compound	space group	method	magnetic moment [μ_B/atom]
Zr2Sb2O7	C2/c, no. 15	DFT (r2SCAN)	0.00
CoPN2	Fdd2, no. 43	DFT (r2SCAN)	0.50
magnesium zinc telluride (MgZn2Te3)	P3_1, no. 144	r2SCAN+rVV10	0.00
gallium zirconium oxide (Ga2ZrO5)	P2_1/c, no. 14	DFT (r2SCAN)	0.00
yttrium silver palladium oxide (YAg3PdO4)	P1, no. 1	DFT (r2SCAN)	0.00
scandium nickel borocarbide	I4/mmm, no. 139	DFT (r2SCAN)	0.00
molybdenum tin arsenide (MoSn3As6)	P-1, no. 2	r2SCAN+rVV10	0.00
BaIn2BiSb	R-3m	r2SCAN+rVV10	0.00
SrLaYHfO6	P2_1, no. 4	DFT (r2SCAN)	0.00
zinc molybdenum oxide (Zn3MoO5)	Pca2_1, no. 29	DFT (r2SCAN)	0.00
Na3P	Pmmn	LAK	0.00
LiSr2IO6	Fm-3m, no. 225	DFT (r2SCAN)	0.00